Calculated properties

At the r2SCAN+rVV10 level, the Sb_{Mo} defect in rhombohedral MoS₂ shows a Bader charge on Sb for defect charge state q = 0 of 1.52 e and a Bader charge on Sb for defect charge state q = -1 of 1.53 e.
According to r2SCAN, Sb on Ce's site in ceria (CeO2) (Fm-3m) has a Bader charge on Sb for defect charge state q = +1 of 2.99 e.
According to r2SCAN, the Sb_{B} defect in c-BP has a Bader charge on Sb for defect charge state q = +2 of 0.89 e, a Bader charge on Sb for defect charge state q = +1 of 0.81 e and a Bader charge on Sb for defect charge state q = 0 of 0.74 e.
At the r2SCAN level, Sb on Nb's site in ferroelectric LiNbO3 (R3c) (remark: this charge state isn't settled) shows a Bader charge on Sb for defect charge state q = +4 of 3.01 e, a Bader charge on Sb for defect charge state q = +3 of 3.04 e, a Bader charge on Sb for defect charge state q = 0 of 3.12 e and a Bader charge on Sb for defect charge state q = -2 of 2.22 e.
According to r2SCAN+rVV10, the Sb_{Mo} defect in 2H-MoSe₂ (P6₃/mmc, hexagonal) has a Bader charge on Sb for defect charge state q = +1 of 1.17 e, a Bader charge on Sb for defect charge state q = 0 of 1.14 e, a Bader charge on Sb for defect charge state q = -1 of 1.11 e and a Bader charge on Sb for defect charge state q = -2 of 1.08 e.